Calculated properties

film of RuAl2 (001) on Ca2Ge (001) by r²SCAN+rVV10 => work per unit area to separate the interface into two free surfaces 1.82 J m-2, smallest cross-interface atomic separation 2.74 Å, dipole potential step across the interface 1.88 eV
film of LiZn (100) on cubic TaN (100) by r²SCAN+rVV10 => work per unit area to separate the interface into two free surfaces 1.97 J m-2, smallest cross-interface atomic separation 1.93 Å, contact potential difference Φ(LiZn) − Φ(TaN) 0.269 eV
Nb (110)/SrF2 (111) by r²SCAN+rVV10 (remark: this method failed a lab check: a work of adhesion's change between two substrates) => reversible work per unit area to separate the interface into two free surfaces 0.610 J m-2, work of adhesion Wad (at most 2γ_metal) 0.612 J m-2, Young–Dupré contact angle 139 °
film of AlP (110) on hexagonal MoS2 (0001) by r²SCAN+rVV10 => work per unit area to separate the interface into two free surfaces 0.249 J m-2, smallest cross-interface atomic separation 3.30 Å, dipole potential step across the interface -0.0639 eV
film of Si (110) on Y2SiO5 (20-1) by r²SCAN+rVV10 => work per unit area to separate the interface into two free surfaces 1.47 J m-2, smallest cross-interface atomic separation 1.67 Å, dipole potential step across the interface 2.32 eV
Fm-3m HfN(100) on R-3m AgInO2(01-12) by r²SCAN+rVV10 (remark: this method failed a lab check: work of separation) => work per unit area to separate the interface into two free surfaces 3.20 J m-2
Cmcm AgCuS(010) on Fd-3m Si(110) by r²SCAN+rVV10 => work per unit area to separate the interface into two free surfaces 1.91 J m-2, smallest cross-interface atomic separation 2.14 Å, dipole potential step across the interface 0.262 eV
film of TlBr (110) on BaSnO3 (110), fit 4 by r²SCAN+rVV10 => work per unit area to separate the interface into two free surfaces 0.972 J m-2, smallest cross-interface atomic separation 2.57 Å, dipole potential step across the interface -0.501 eV
film of InP (110) on RuS2 (100), fit 2 by r²SCAN+rVV10 => work per unit area to separate the interface into two free surfaces 1.12 J m-2, smallest cross-interface atomic separation 2.43 Å, dipole potential step across the interface 0.0968 eV
film of Fe (110) on rhombohedral GeTe (11-20) by r²SCAN+rVV10 (remark: this method failed a lab check: work of separation) => work per unit area to separate the interface into two free surfaces 2.27 J m-2
film of ZnAl2Se4 (100) on Si (110), fit 3 by r²SCAN+rVV10 => work per unit area to separate the interface into two free surfaces 1.22 J m-2, smallest cross-interface atomic separation 2.28 Å, dipole potential step across the interface 1.23 eV
film of Hf3Te2 (001) on Au (100) by r²SCAN+rVV10 => work per unit area to separate the interface into two free surfaces 0.773 J m-2, smallest cross-interface atomic separation 2.82 Å, contact potential difference Φ(Hf3Te2) − Φ(Au) -1.11 eV
film of FeP2 (010) on CuAlSe2 (103) by r²SCAN+rVV10 => work per unit area to separate the interface into two free surfaces 1.14 J m-2, smallest cross-interface atomic separation 2.18 Å, dipole potential step across the interface 0.109 eV
Im-3m Na(100) on Pm-3m MgAu(100) by r²SCAN+rVV10 => work per unit area to separate the interface into two free surfaces 1.61 J m-2, smallest cross-interface atomic separation 2.95 Å, contact potential difference Φ(Na) − Φ(MgAu) -2.19 eV
film of SnO2 (110) on CaIr2P2 (10-10) by r²SCAN+rVV10 => work per unit area to separate the interface into two free surfaces 1.80 J m-2, smallest cross-interface atomic separation 2.21 Å, dipole potential step across the interface 2.48 eV
film of CsAuCl3 (100) on rhombohedral GeTe (11-20), fit 2 by r²SCAN+rVV10 => work per unit area to separate the interface into two free surfaces 0.415 J m-2, smallest cross-interface atomic separation 2.36 Å, dipole potential step across the interface 0.800 eV